First-principles data

gaseous MgCp(NHMe) by PBE0-D3(BJ) -> Mg-C internuclear separation (center-ligand) 2.310 Å, Mg-N internuclear separation (center-ligand) 1.892 Å, intrinsic atomic orbital charge on the central Mg 1.69 e, central-atom Mg charge from Bader charge analysis 1.69 e
gaseous Mg(vinyl)2, name: divinylmagnesium by ωB97X-D3(BJ) -> center-to-ligand Mg-C separation 2.069 Å, C-Mg-C bond angle 177 °
gaseous MgPh2 by PBE0-D3(BJ) -> Mg-C internuclear separation (center-ligand) 2.079 Å, intrinsic atomic orbital charge on the central Mg 1.41 e, central-atom Mg charge from Bader charge analysis 1.58 e
gaseous MgCp(SMe), name: (cyclopentadienyl)(methanethiolato)magnesium by ωB97X-D3(BJ) -> center-to-ligand Mg-C separation 2.303 Å, Mg–S distance 2.281 Å, Cp–Mg–S bond angle 178 °
gaseous MgCp, name: (cyclopentadienyl)magnesium by ωB97X-D3(BJ) -> center-to-ligand Mg-C separation 2.345 Å
gaseous MgCp(NiPr2) by PBE0-D3(BJ) -> Mg-C internuclear separation (center-ligand) 2.318 Å, Mg-N internuclear separation (center-ligand) 1.916 Å, intrinsic atomic orbital charge on the central Mg 1.67 e, central-atom Mg charge from Bader charge analysis 1.69 e
gaseous MgEt2 by PBE0-D3(BJ) -> Mg-C internuclear separation (center-ligand) 2.104 Å, intrinsic atomic orbital charge on the central Mg 1.35 e, central-atom Mg charge from Bader charge analysis 1.53 e